Calculated properties

According to optB88-vdW, PtMn (space group P4/mmm) (+0.75% biaxial strain in the (110) plane) has a total magnetic moment per atom of 0.00 μB/atom.